BaSrPrNbO6 in P21 by r²SCAN+rVV10 → density 6.00 g/cm^3, energy above the convex hull of competing phases 15 meV per atom
BaTi6O13 in P-1 by r²SCAN → density 4.56 g/cm^3, energy above the convex hull of competing phases 1 meV per atom, E_coh per atom 6.72 eV atom⁻¹
ZnPrCsTe₃ in Cmcm by r²SCAN+rVV10 → density 5.33 g/cm^3, energy above the convex hull of competing phases -2 meV per atom; vs lab value: density = 5.379 g/cm³ (orthorhombic, 153 K, calculated from X-ray cell)
Ir₄Co in R3̄m by r²SCAN → density 20.13 g/cm^3, energy above the convex hull of competing phases 26 meV per atom, E_coh per atom 6.62 eV atom⁻¹, N(EF) 0.90 per eV per atom
Zr₂MgO₅ in Cmcm by r²SCAN → density 4.42 g/cm^3, energy above the convex hull of competing phases 56 meV per atom, E_coh per atom 6.90 eV atom⁻¹
Ta3AsTe3 in P63/m by r²SCAN → density 9.94 g/cm^3, energy above the convex hull of competing phases 28 meV per atom, E_coh per atom 5.25 eV atom⁻¹, N(EF) 0.24 per eV per atom
Mg3Al4Hf(HPO4)4(PO4)4·8H2O in P1 by r²SCAN → density 2.77 g/cm^3, energy above the convex hull of competing phases 77 meV per atom, E_coh per atom 4.89 eV atom⁻¹
Ce11Ni4In9 in Cmmm by r²SCAN → density 7.54 g/cm^3, energy above the convex hull of competing phases 4 meV per atom, E_coh per atom 4.01 eV atom⁻¹, N(EF) 1.09 per eV per atom
AlSi₃₁O₆₄ in C2 by r²SCAN → density 2.29 g/cm^3, energy above the convex hull of competing phases 28 meV per atom, E_coh per atom 6.42 eV atom⁻¹
Ti3N2 in R-3c by r²SCAN+rVV10 → density 5.15 g/cm^3, energy above the convex hull of competing phases 54 meV per atom, E_coh per atom 6.55 eV atom⁻¹, N(EF) 0.39 per eV per atom
Be₂SrN₂ in I4/mcm by r²SCAN → density 3.75 g/cm^3, energy above the convex hull of competing phases -122 meV per atom, E_coh per atom 5.02 eV atom⁻¹
Ga₉Pd₂Ca₃ in Immm by r²SCAN+rVV10 → density 6.27 g/cm^3, energy above the convex hull of competing phases -5 meV per atom, E_coh per atom 3.67 eV atom⁻¹, N(EF) 0.27 per eV per atom
PbSb2O6 in P-31m by r²SCAN → density 6.83 g/cm^3, energy above the convex hull of competing phases -84 meV per atom, E_coh per atom 4.29 eV atom⁻¹
AlMo₂₄V₁₂C₂₄ in R3̄, spin-unpolarized by r²SCAN → density 7.93 g/cm^3, E_coh per atom 6.38 eV atom⁻¹, N(EF) 0.499 per eV per atom
Pd₂₄AgSr₇O₃₂ in Im3̄ by r²SCAN → density 7.93 g/cm^3, energy above the convex hull of competing phases 6 meV per atom, E_coh per atom 4.40 eV atom⁻¹, N(EF) 0.18 per eV per atom
Co₂CrTi₃ in Cmmm, spin-unpolarized by r²SCAN+rVV10 → density 6.70 g/cm^3, E_coh per atom 4.93 eV atom⁻¹, N(EF) 0.604 per eV per atom